Simulation summary

gas-phase reaction TaF3(OH)2 → TaF3(OH) + OH by CCSD(T)//PBE0-D3(BJ) (remark: not checked against measurements) → bond dissociation enthalpy at 298 K 485.3 kJ/mol
hydroxylated m-HfO2(-111) with 2.3 terminal and 2.3 bridging OH groups per nm², band of the rock of CH3 bonded to Si (mixed with the bend of OH bonded to two Hf; antisymmetric Si-C stretch of CH3 bonded to Si; the 2nd highest in wavenumber of 3 such; 2 modes per cell) at the reacting site after the step O-H* + SiMe3Cl → O-SiMe3* + HCl, cell area 1.3 nm² by r²SCAN+rVV10 (remark: such values missed their lab check in r2SCAN+rVV10; the product may have lower forms) → harmonic wavenumber (intensity-weighted mean) 764 cm-1
ScAl (space group Pm-3m) by r2SCAN meta-GGA → bulk modulus (uniform strain with no internal relaxation) 83 GPa
single Y adatom on a free-standing pristine hexagonal SiO2 bilayer by HSE06+rVV10 on r²SCAN+rVV10 geometries (remark: the same calculation in r2SCAN+rVV10 missed its lab check) → binding energy (at its deepest site, against the free atom, positive if bound) 1.31 eV